Calculated properties

| formula | case | functional | remark | log10 of the uptake rate on W(110) over that on SiO2 (250 °C) |
|---|---|---|---|---|
| bare W(110) versus amorphous SiO2 with 4.1 OH per nm² | initial uptake of MoOCl4 after the inhibitor (dimethylamino)trimethylsilane (100 Pa; a full layer wherever it stays), precursor at 10 Pa | transition-state theory on r²SCAN+rVV10 (no better than guessing on published processes) | this method missed its lab check on sticking probabilities; first steps on ideal surfaces, not a film's selectivity; one patch of a glass that a learned potential made; the slab has a lower form; this approach missed its lab check on selectivity; uptake on W(110) may be too high | 18.9 |